Calculated properties

CH3OH(ads) → CH3O(ads) + H(ads) on acetylacetonate-covered Mo(110) (2.3 ligands/nm²), 1.75 nm² cell, acac: acetylacetonate by optB88-vdW//rev-vdW-DF2 (remark: the same calculation in rev-vdW-DF2 missed its lab check on clean surfaces' barriers; the layer has a lower arrangement that the search missed; the barrier may be too high, as the path starts above the reactants' lowest state; any barrier to entering the layer is left out) → E_TS − E(gas-phase reactant) -0.19 eV